DFT (r2SCAN) gives an O atom (of a hydroxyl; neighbours Ga at 1.88 Å (which has 4 O), In at 2.18 Å (5 O); H at 0.988 Å; 0.99 Å from the defect) at interstitial H (charge +1; as a hydroxyl; nearest metals Ga at 2.3 Å, In at 2.8 Å, In at 2.9 Å, In at 3.2 Å and In at 3.3 Å) in amorphous InGaZnO4 of low density (5.53 g/cm³) (remark: not checked against measurements; a learned potential made the glass; without the cell's charged background, about 0.2 eV higher per unit of positive charge; with the core hole its sign may differ) an initial-state O 1s binding energy relative to the average for oxygen in the defect-free film of 0.67 eV and an O 1s binding energy shift without final-state effects, relative to the same atom in the absence of the defect of 1.21 eV.
rev-vdW-DF2 predicts that adsorbed CH2C(O)CHCC on Sc–Si-terminated ScSi(010) (lattice constants ordered c < a < b) has a net charge of the adsorbed species by Bader analysis of -2.99 e, a work-function difference between the surface with and without the adsorbate, one adsorbate per 1.16 nm² of 0.68 eV and a harmonic ν_max of the adsorbate of 3056 cm⁻¹.
PBE0-D3(BJ)//ωB97X-D3(BJ) predicts that dissociative electron attachment to gas-phase Co(PF3)3 producing Co(PF3)2⁻ and PF3 (remark: not checked against measurements; the double hybrid and the other functionals disagree; a ground state's spin is unsure) has a thermodynamic energy threshold E_thr at 0 K of 0.42 eV.
LAK with a full core hole on r²SCAN geometries predicts that an O atom (neighbours Ga at 1.88 Å (which has 4 O), Zn at 1.94 Å (4 O), Zn at 2.03 Å (4 O), Ga at 2.23 Å (5 O)) in amorphous In-Ga-Zn-O (In:Ga:Zn = 2:1:1) (undefected host, quenched structure no. 1, broadening width 1 eV, energies corrected to reproduce the experimental peak in ZnO) (remark: such values missed their lab check; a learned potential made the glass) has an E_onset (O K-edge, σ = 0.25 Mb) of 532.48 eV, a center of gravity of the O K-edge absorption from 528 to 548 eV of 538.25 eV, an O K-edge XAS peak position (1st of 2 peaks) of 534.7 eV and an E_peak (O K-edge XAS, 2nd of 2 peaks) of 537.1 eV.